PBEsol run on anatase TiO2 co-doped with 2 Ga and 1 Mo on Ti sites per 16 formula units, lowest-energy arrangement identified, zero stress, space group P-4m2, ideal anatase cell setting with a ≤ b (remark: the same calculation in r2SCAN+rVV10 missed its lab check) finished: soft-mode frequency ω_s in the a direction = 243 1/cm, soft TO mode frequency for E ∥ b = 243 1/cm, soft-mode frequency (E ∥ c) = 318 1/cm, ratio of the soft-mode dielectric strength to the ionic permittivity along a = 0.53, fraction of the b-axis ionic permittivity due to the soft mode = 0.53, fraction of the c-axis ionic permittivity due to the soft mode = 0.55
LDA run on perovskite BaTiO3 with 1 Y for Ti and 1 Ta for Ti in 8 formula units, lowest arrangement found, stress-free, space group Cm, pseudocubic axes a ≤ b ≤ c (remark: the same calculation in r2SCAN+rVV10 missed its lab check; the cell is polar, so this may be a frozen ferroelectric's response) finished: soft-mode frequency ω_s in the a direction = 79 1/cm, soft TO mode frequency for E ∥ b = 79 1/cm, soft-mode frequency (E ∥ c) = 155 1/cm, ratio of the soft-mode dielectric strength to the ionic permittivity along a = 0.18, fraction of the b-axis ionic permittivity due to the soft mode = 0.18, fraction of the c-axis ionic permittivity due to the soft mode = 0.37
LDA run on perovskite BaTiO3 with 1 N and 1 F both substituting for O per 8 formula units, lowest-energy config. found, stress = 0, SG Cm, pseudocubic a ≤ b ≤ c (remark: the same calculation in r2SCAN+rVV10 missed its lab check; the cell is polar, so this may be a frozen ferroelectric's response) finished: soft-mode frequency ω_s in the a direction = 52 1/cm, soft TO mode frequency for E ∥ b = 52 1/cm, soft-mode frequency (E ∥ c) = 167 1/cm, ratio of the soft-mode dielectric strength to the ionic permittivity along a = 0.49, fraction of the b-axis ionic permittivity due to the soft mode = 0.49, fraction of the c-axis ionic permittivity due to the soft mode = 0.31
PBEsol run on anatase phase of TiO2, (100) film at -1% biaxial strain, space group Imma, the ideal anatase cell's axes (remark: the same calculation in r2SCAN+rVV10 missed its lab check; r2SCAN+rVV10 missed a lab check of how strain shifts anatase's soft mode) finished: soft-mode frequency ω_s in the a direction = 204 1/cm, soft TO mode frequency for E ∥ b = 249 1/cm, soft-mode frequency (E ∥ c) = 337 1/cm, ratio of the soft-mode dielectric strength to the ionic permittivity along a = 0.86, fraction of the b-axis ionic permittivity due to the soft mode = 0.74, fraction of the c-axis ionic permittivity due to the soft mode = 1
LDA run on SrTiO3–LaAlO3 perovskite superlattice with (001) orientation, repeat unit of 2 then 2 cation planes, zero applied stress, space group P4bm, axes a ≤ b of the pseudocubic cell (remark: the same calculation in r2SCAN+rVV10 missed its lab check; omits the quantum motion that keeps real SrTiO3 non-polar) finished: soft-mode frequency ω_s in the a direction = 156 1/cm, soft TO mode frequency for E ∥ b = 156 1/cm, soft-mode frequency (E ∥ c) = 142 1/cm, ratio of the soft-mode dielectric strength to the ionic permittivity along a = 0.34, fraction of the b-axis ionic permittivity due to the soft mode = 0.34, fraction of the c-axis ionic permittivity due to the soft mode = 0.32
PBEsol run on rutile TiO2 with 1 Ti replaced by Al and 1 by V in a supercell of 16 formula units, space group Cm, lowest-energy configuration sampled, fully relaxed at zero pressure, a ≤ b in the parent rutile frame (remark: the same calculation in r2SCAN+rVV10 missed its lab check; the cell is polar, so this may be a frozen ferroelectric's response; undoped rutile TiO2 comes out much too soft) finished: soft-mode frequency ω_s in the a direction = 71 1/cm, soft TO mode frequency for E ∥ b = 71 1/cm, soft-mode frequency (E ∥ c) = 69 1/cm, ratio of the soft-mode dielectric strength to the ionic permittivity along a = 0.46, fraction of the b-axis ionic permittivity due to the soft mode = 0.46, fraction of the c-axis ionic permittivity due to the soft mode = 0.47
r²SCAN+rVV10 run on (Ga + Cl)-doped rutile TiO2 (8-f.u. cell, 2 Ti replaced with Ga, 2 O replaced with Cl), space group Cm, lowest-energy configuration sampled, fully relaxed at zero pressure, a ≤ b in the parent rutile frame (remark: this method missed its lab check; the cell is polar, so this may be a frozen ferroelectric's response; undoped rutile TiO2 comes out much too soft) finished: soft-mode frequency ω_s in the a direction = 89 1/cm, soft TO mode frequency for E ∥ b = 89 1/cm, soft-mode frequency (E ∥ c) = 149 1/cm, ratio of the soft-mode dielectric strength to the ionic permittivity along a = 0.14, fraction of the b-axis ionic permittivity due to the soft mode = 0.14, fraction of the c-axis ionic permittivity due to the soft mode = 0.15
LDA run on rutile TiO2 with 4 Ti replaced by Al and 4 by Ta in a supercell of 8 formula units, minimum-energy configuration among those sampled, fully optimized, P-421m symmetry, axes as in undistorted rutile, ordered a ≤ b (remark: the same calculation in r2SCAN+rVV10 missed its lab check; undoped rutile TiO2 comes out much too soft) finished: soft-mode frequency ω_s in the a direction = 125 1/cm, soft TO mode frequency for E ∥ b = 125 1/cm, soft-mode frequency (E ∥ c) = 357 1/cm, ratio of the soft-mode dielectric strength to the ionic permittivity along a = 0.40, fraction of the b-axis ionic permittivity due to the soft mode = 0.40, fraction of the c-axis ionic permittivity due to the soft mode = 0.72
r²SCAN+rVV10 run on perovskite BaTiO3 with 3 Ca for Ba in 8 formula units, one quasi-random cell, stress-free, space group Pmm2, pseudocubic axes a ≤ b ≤ c (remark: this method missed its lab check; the perovskite cell's tilts and polarity may come from its cation order; the cell is polar, so this may be a frozen ferroelectric's response) finished: soft-mode frequency ω_s in the a direction = 99 1/cm, soft TO mode frequency for E ∥ b = 94 1/cm, soft-mode frequency (E ∥ c) = 172 1/cm, ratio of the soft-mode dielectric strength to the ionic permittivity along a = 0.19, fraction of the b-axis ionic permittivity due to the soft mode = 0.55, fraction of the c-axis ionic permittivity due to the soft mode = 0.40
r²SCAN+rVV10 run on perovskite CaTiO3 with 1 Y substituting for Ti and 1 H interstitial per 8 formula units, zero-stress geometry in P1, lowest-energy atomic arrangement found, axes chosen so that a_pc ≤ b_pc ≤ c_pc (remark: this method missed its lab check; the cell is polar, so this may be a frozen ferroelectric's response) finished: soft-mode frequency ω_s in the a direction = 78 1/cm, soft TO mode frequency for E ∥ b = 78 1/cm, soft-mode frequency (E ∥ c) = 201 1/cm, ratio of the soft-mode dielectric strength to the ionic permittivity along a = 0.19, fraction of the b-axis ionic permittivity due to the soft mode = 0.39, fraction of the c-axis ionic permittivity due to the soft mode = 0.07
LDA run on rutile-structured TiO2 with 2 yttrium substituted for titanium and 1 missing oxygen atom per 8 formula units, most energetically favorable configuration examined, (101) film epitaxially constrained to the SnO2 lattice, symmetry P1, ideal rutile parent-cell axes (remark: the same calculation in r2SCAN+rVV10 missed its lab check; r2SCAN+rVV10 missed a lab check of how strain shifts anatase's soft mode; undoped rutile TiO2 comes out much too soft) finished: soft-mode frequency ω_s in the a direction = 245 1/cm, soft TO mode frequency for E ∥ b = 245 1/cm, soft-mode frequency (E ∥ c) = 132 1/cm, ratio of the soft-mode dielectric strength to the ionic permittivity along a = 0.32, fraction of the b-axis ionic permittivity due to the soft mode = 0.32, fraction of the c-axis ionic permittivity due to the soft mode = 0.20
LDA run on TiO2:Sn (rutile, 1 Sn_Ti in 8 f.u.), (110) film at +2% biaxial strain, space group Cm, the ideal rutile cell's axes a ≤ b (remark: the same calculation in r2SCAN+rVV10 missed its lab check; the cell is polar, so this may be a frozen ferroelectric's response; r2SCAN+rVV10 missed a lab check of how strain shifts anatase's soft mode; undoped rutile TiO2 comes out much too soft) finished: soft-mode frequency ω_s in the a direction = 42 1/cm, soft TO mode frequency for E ∥ b = 42 1/cm, soft-mode frequency (E ∥ c) = 42 1/cm, ratio of the soft-mode dielectric strength to the ionic permittivity along a = 0.54, fraction of the b-axis ionic permittivity due to the soft mode = 0.54, fraction of the c-axis ionic permittivity due to the soft mode = 0.47